DFT results

At the HSE06 level, C15H18O7 [P21] shows a calculated band gap Eg of 5.03 eV. According to r2SCAN+rVV10, K3Ho3NpS8 [R-3m] has a V/N of 26.9 Å3/atom. At the r2SCAN level, CaAu3InAl [C2/c] shows an unscreened plasma energy of the conduction electrons of 4.37 eV, a lowest unscreened intraband plasma energy over electric-field directions of 3.03 eV, a first (lowest) plasmon energy of 10.36 eV, a −Re(ε)/Im(ε) at a wavelength of 633 nm of 0.83, a solar absorptance of an opaque sample of 28 % and a luminous transmittance of a 10 nm thick film of 24 %. According to r2SCAN, Sr2GaSnS5 [Cmc21] has a stiffness coefficient c11 of 81.8 GPa, a stiffness coefficient c12 of 37.3 GPa, a stiffness coefficient c13 of 37.7 GPa, a stiffness coefficient c22 of 59.9 GPa, a stiffness coefficient c23 of 41.3 GPa and a stiffness coefficient c33 of 55.8 GPa. At the r2SCAN level, CaCrIrO6 [P-31c] shows a Cr 3d orbital occupancy per atom of 3.9, a barycentre of the filled part of the Cr 3d band referenced to the valence band edge Ev of -3.26 eV, an Ir 5d orbital occupancy per atom of 6.1, a barycentre of the filled part of the Ir 5d band referenced to the valence band edge Ev of -4.95 eV, an O 2p orbital occupancy per atom of 4.9 and a barycentre of the filled part of the O 2p band referenced to the valence band edge Ev of -3.67 eV. According to r2SCAN+rVV10, CdC10N2H8Br2 [Cmmm] has a zz component of the Br electric-field-gradient tensor in its principal axis system of -13.8 ×10²¹ V/m², a (Vxx − Vyy)/Vzz at the Br site of 0.20, an abs(CQ) for Br of 103 MHz and a highest zero-field quadrupole resonance frequency of the Br nuclei of 51.7 MHz. At the r2SCAN+U+rVV10 level, CsRbCo2Cl8 [P-1] shows an average electron effective mass of 47.00 m0. At the r2SCAN level, Ce3Tl [Pm-3m] shows a d ln M/d ln V of 1.10 and a bulk modulus B of 40.2 GPa. At the r2SCAN level, Cu12As4S13 [I-43m] shows a net magnetic moment μ of 0.06 μB/atom. At the r2SCAN level, CdPtSbO6 [P-31c] shows a V/N of 12.6 Å3/atom. At the r2SCAN level, HoAl [Pbcm] shows a ħω_p of 2.34 eV, an RMS Fermi velocity of 2.93 ×10⁵ m/s, a product of resistivity and mean free path of 28.7 ×10⁻¹⁶ Ω m², a smallest intraband plasma frequency of 1.69 eV, a largest intraband plasma frequency of 3.00 eV and a resistivity–mean free path product along the best axis of 18.8 ×10⁻¹⁶ Ω m². At the r2SCAN level, Mg3Ag4Ge [I4/mmm] shows an Ag 4d orbital occupancy per atom of 9.9, a mean energy of the filled silver 4d states measured from the Fermi level of -5.53 eV, a Ge 4s orbital occupancy per atom of 1.8, a mean energy of the filled germanium 4s states measured from the Fermi level of -8.44 eV, a Ge 4p orbital occupancy per atom of 3.7 and a mean energy of the filled germanium 4p states measured from the Fermi level of -3.19 eV.